compound & symmetry & system & theory & remark & result \\
\hline
bare Mo(110) & - & Ru atom (in C8H10O2Ru; bonded to 6 C, and to 3 Mo of the surface) of the adsorbed product of the step Ru(dmbd)(CO)3 → Ru(dmbd)(CO)2* + CO* (dmbd = 2,3-dimethylbutadiene), coverage 0.89 per nm² & PBEsol ΔSCF on r²SCAN+rVV10 geometries & its lab check passed, but had no case like this; its calibration, in a metal, may not carry over; the product may have lower forms; less sure for a transition metal in a compound & core-level Ru 3d5/2 binding energy (from the Fermi level, calibrated to one measured line) 280.19 eV \\
bare Ru(0001) & - & reaction Ru(EtCp)(dmpd) → C14H19Ru* + H* (by C-H scission; Ru(EtCp)(dmpd) = (2,4-dimethylpentadienyl)(ethylcyclopentadienyl)ruthenium) at a full inhibitor layer of (dimethylamino)trimethylsilane (bound by SiMe3(NMe2) → SiC5H14N* + ½ H2; 1.9 per nm²), 1.57 nm² cell, gas at 10 Pa & transition-state theory on rev-vdW-DF2//r²SCAN+rVV10 & not checked against measurements; assumes that the H is carried off; the inhibitors move aside, over an unknown barrier; with estimated vibrations & log10 of the net rate per site in s⁻¹, ignoring competing reactions (150 °C) -7.1; log10 of the net rate per site in s⁻¹, ignoring competing reactions (250 °C) -5.9; log10 of the net rate per site in s⁻¹, ignoring competing reactions (350 °C) -5.1 \\
orthorhombic zirconium disilicide (ZrSi2) & Cmcm & Zr-rich by 0.2 at.% & r²SCAN + transition-state theory with r²SCAN vibrations & this method missed its lab check on diffusion in compounds; a lower path may exist & Arrhenius activation energy at 300 °C of the net-transport (not tracer) diffusivity of Zr (along b) 2.50 eV; log10 of the net-transport (not tracer) diffusivity of Zr in cm²/s at 100 °C (along b) -42.1; log10 of the net-transport (not tracer) diffusivity of Zr in cm²/s at 300 °C (along b) -30.3; log10 of the net-transport (not tracer) diffusivity of Zr in cm²/s at 400 °C (along b) -27.0; prefactor of the net-transport (not tracer) diffusivity of Zr (along b) 5e-09 cm²/s; activation volume of the net-transport (not tracer) diffusivity of Zr (along b) -1.67 atomic volumes \\
amorphous 5:1:3 indium-gallium-zinc oxide & - & O atom (bonded to 1 In, 1 Ga and 2 Zn at 1.99 to 2.10 Å), melt-quench model no. 3, without defects & LAK on r²SCAN geometries & such values missed their lab check; a learned potential made the glass; the sign means little, as η is near 1 & quadrupole coupling C_Q of ¹⁷O -2.14 MHz \\
the gas-phase ion-pair formation e⁻ + CrCl4 → CrCl3⁺ + Cl⁻ + e⁻ & - & - & B2GP-PLYP-D3(BJ)//ωB97X-D3(BJ) & not checked against measurements; spin-contaminated & thermochemical threshold energy at 0 K 9.14 eV \\
tetragonal (P42/nmc) HfO2 with Be on 6.25% of the cation sites and compensating vacancies on 3.12% of the O sites & - & stress-free, one quasi-random Hf30Be2O62 cell & PBEsol & the same calculation in r2SCAN+rVV10 missed its lab check; the tetragonal cell is distorted, and is tetragonal only on average & mean static permittivity (at fixed strain) 34.8; lowest principal static permittivity (at fixed strain) 22.1; middle principal static permittivity (at fixed strain) 32.1; highest principal static permittivity (at fixed strain) 50.3 \\
Al2O3 on InP(001) with In termination & - & O atom (bonded to 1 Al at 1.82 Å and 2 In at 2.11 to 2.17 Å; 0.8 Å into the amorphous Al2O3 from the interface) in a stack & r²SCAN ΔSCF on HSE06 geometries & atoms' shifts narrowly missed their lab check; one small model of the interface & core-level O 1s binding-energy shift (relative to the mean line inside the amorphous Al2O3) -0.48 eV \\
Ir(111), with a quarter layer of O in fcc hollows (2×2) & - & C atom (bonded to 3 H and N; one of 8 alike) of intact adsorbed Zr(NMe2)4, coverage 0.98 per nm² & PBEsol ΔSCF on r²SCAN+rVV10 geometries & not checked against measurements & core-level C 1s binding-energy shift (relative to C bonded to 3 H and N in gaseous Zr(NMe2)4, after adding the adsorbate-free surface's work function) -0.65 eV \\
dissociative electron capture by gaseous RuHF to give RuH⁻ and atomic fluorine & - & - & ωB97M-V//ωB97X-D3(BJ) & not checked against measurements; a ground state's spin is unsure; spin-contaminated & thermochemical threshold energy at 0 K 3.71 eV \\
(10-10)-oriented wurtzite ZnO with H adsorbed on its bare surface to an areal density of 1.5 nm⁻² & - & reaction H(g) → H(surface), 1.34 nm² supercell & RPBE//r²SCAN+rVV10 & not checked against measurements & mean reaction energy (from zero up to this coverage) -2.49 eV \\
gaseous TaHCl3⁻ & - & triplet, anion of: trichlorohydridotantalum & B2GP-PLYP-D3(BJ)//ωB97X-D3(BJ) & the singlet is spin-contaminated, so the true gap is probably about twice this & electronic energy of the singlet relative to the triplet 0.29 eV \\
defect-free O site near the all-amorphous interface of HfO2 on In3GaZn2O8 & - & 1.1 Å into the amorphous HfO2 from interface 1, total charge +1, reaction: O-H → H on another O, sought towards the channel's middle & r2SCAN & one path at one site in one model; an end point may not be fully relaxed; not checked against measurements & forward barrier 1.06 eV; reverse barrier 0.47 eV; reaction energy (final less initial state) 0.59 eV \\